DFT results

At the r²SCAN level, CaTa4O11 (space group P6322) shows an isochoric specific heat at 298 K of 0.318 J/(g K).
At the r²SCAN level, NbIrSn (space group F-43m) shows an isochoric specific heat at 298 K of 0.175 J/(g K).
At the r²SCAN level, tetragonal ZrOS (space group P4/nmm) shows an isochoric specific heat at 298 K of 0.437 J/(g K).
According to r2SCAN+rVV10, UCl3·6H2O (space group P2/c, monoclinic) has an isochoric specific heat at 298 K of 0.699 J/(g K).